[ωB97M-V//r2SCAN+rVV10] GaAs(110), with one OH on each top Ga and one H on each top As, etch step *AsH + HF(g) → F (on 1 Ga) + *AsH-H (HF splitting its H-F bond), 1.35 nm² surface cell (remark: not checked against measurements; an adsorbed atom ends beneath the surface; other bonds change too; the surface is metastable, as it has a lower form): reaction energy ΔE for the same dissociation step (most stable product found relative to the isolated reactants, possibly bonded differently than in the equation) = -0.14 eV
[rev-vdW-DF2//r2SCAN+rVV10] amorphous InGaZnO4 (6.9 OH/nm²), etch step HBr(g) → Br (on 1 Ga) + H (on 1 O) (HBr splitting its H-Br bond, starting over Zn and O), 1.16 nm² surface cell (remark: not checked against measurements; one patch of a glass that a learned potential made; other bonds change too; the surface is metastable, as it has a lower form): reaction energy ΔE for the same dissociation step (most stable product found relative to the isolated reactants, possibly bonded differently than in the equation) = -1.74 eV
[rev-vdW-DF2//r2SCAN+rVV10] bare anatase TiO2(101), etch step *TiCl3 + HCl(g) → *TiCl3-Cl + H (on 1 O) (HCl splitting its H-Cl bond; once the site has reacted with 3 HCl), 1.16 nm² cell (remark: not checked against measurements; other bonds change too): reaction energy ΔE for the same dissociation step (most stable product found relative to the isolated reactants, possibly bonded differently than in the equation) = -0.77 eV
[HSE06-D3(BJ)//r2SCAN+rVV10] fluorinated α-Al2O3(0001), with 5.1 terminal F and 5.1 bridging F per nm², etch step *AlF2 + HF(g) → *AlF2-F + H (on 1 O) (HF splitting its H-F bond), 1.37 nm² surface cell (remark: not checked against measurements; other bonds change too): energy of the same dissociation (from the separated reactants to its lowest product found, which may be bonded otherwise than in the equation) = -0.66 eV
[r2SCAN+rVV10] fluorinated wurtzite ZnO(0001), with 5.6 bridging F per nm², etch step *ZnF + HCl(g) → *ZnF-Cl + H (on 1 F) (HCl splitting its H-Cl bond), reactant geometry around one O of the site: r(O-Zn) = 1.94, 2.01, 2.04, 2.05 Å, in-plane cell area 1.08 nm² (remark: not checked against measurements; other bonds change too; the polar slab has an unscreened field): energy of the same dissociation (from the separated reactants to its lowest product found, which may be bonded otherwise than in the equation) = -1.53 eV